AcNbO4 (space group I41/a) | PBE0 | volume 15.2 Å³ per atom